With DFT (r2SCAN), we obtain for Hf$_{2}$NiGeSi [C2/m] a lattice constant a of 9.729 angstrom, a b-axis length of 3.879 angstrom, a unit-cell edge length c of 9.518 angstrom, a theoretical density of 10.81 g/cm3, a ⟨d$_{NN}$⟩ of 2.468 angstrom and a cell angle beta (conventional cell) of 117.9 °.
Calculations on the ZnMoN$_{2}$(11$\bar{2}$0) surface [P6$_{3}$/mmc] (7.2 Å thick layer) with r2SCAN+rVV10 yield an electron affinity of 4.0 eV.
Calculations on the (11-20) surface of AgMnSe2 [R3m] (7.3 Å film) with hybrid DFT (HSE06) (remark: not the ground state) yield an electron affinity of 5.2 eV.
With hybrid DFT (HSE06), we obtain for arsenic at the sulfur position (site 3 of 3) in SrAg$_{2}$GeS$_{3}$Se [P1] (1 out of 12) (remark: doubtful: it includes the strain energy of another functional's geometry) a substitution energy E$_{sub}$ of 1.9 eV.
Calculations on the SnTaNbO$_{6}$(010) surface [Cm] (7.7 Å thick layer) with HSEsol yield a calculated direct band gap of 3.759 eV.
With optB88-vdW, we obtain for LuAlSi [Cmcm] (remark: doubtful: it includes the strain energy of another functional's geometry) an enthalpy of formation of -0.6 eV/atom.
With DFT (r2SCAN), we obtain for silicon at the tin position in AgBiSnS$_{4}$ [Imma] (1 out of 4) a lattice constant a of 7.638 angstrom, a b-axis length of 7.885 angstrom, a unit-cell edge length c of 11.15 angstrom, an average distance from the dopant site to its 6 nearest neighbors of 2.385 angstrom and a relative change in mean atomic volume of -2.627 %.
With DFT (PBEsol), we obtain for the Rb$_{2}$CdSnTe$_{4}$(100) surface [I$\bar{4}$2m] (13.1 Å thick layer) an electron affinity of 4.2 eV.
With optB86b-vdW, we obtain for the TiSi2-type RuAl$_{2}$(001) surface (8.8 Å thick layer) (remark: doubtful: it includes the strain energy of another functional's geometry) a surface energy γ of 2.2 J m⁻².
With OFR2, we obtain for a neutral missing oxygen atom (3-fold site) in La$_{2}$ScPdO$_{6}$ [C2/m] (30 atoms per supercell, pure elements as reference) (remark: doubtful: it includes the strain energy of another functional's geometry) a defect formation enthalpy ΔH$_{f}$ of 2.5 eV.
With DFT (r2SCAN), we obtain for the La$_{2}$SnO(100) surface [P4/nmm] (9.4 Å thick layer) a ⟨d$_{NN}$⟩ of 2.601 angstrom, a geometric slab thickness excluding atomic radii of 7.359 angstrom and a minimum interatomic distance of 2.265 angstrom.
With DFT (PBEsol), we obtain for the Sc$_{6}$Zn$_{5}$Sn(010) surface [Cmmm] (14.2 Å thick layer) a N(E) within ~0.2 eV of E$_{F}$ of 1.054 states/eV per atom.
With optB86b-vdW+SOC, we obtain for the TiCrMnAl(110) surface [F$\bar{4}$3m] (4.2 Å thick layer) (remark: doubtful) a N(E) within ~0.2 eV of E$_{F}$ of 1.141 states/eV per atom, a largest local spin magnetic moment μ$_{spin}$ of 2.828 μB and a maximum on-site orbital magnetic moment (absolute value) of 0.017 μB.
Calculations on the (11-20) surface plane of RbLi2SbBr6 [R-3, no. 148] (10.3 Å thick layer) with HISS+SOC yield an electron affinity of 3.6 eV.
With AK13, we obtain for Sr$_{3}$Al$_{2}$P$_{4}$ [C2/c] a calculated largest gap near E$_{F}$ of 2.620 eV and a calculated E$_{gap}$ (HOMO-LUMO) of 2.620 eV.
Calculations on the HgZn$_{2}$Se$_{2}$Te(11$\bar{2}$0) surface [P3m1] (8.4 Å thick layer) with DFT-LDA yield a calculated direct band gap of 1.091 eV.